{"compound": "ReTcLa2Na4N8", "space_group": "C2, no. 5", "method": "PBEsol", "electron effective mass [mₑ]": 0.81}
{"compound": "TaNaBr6", "space_group": "C2/m, no. 12", "system": "atomically thin sheet, 2L", "method": "LDA", "VBM depth below vacuum [eV]": 7.09}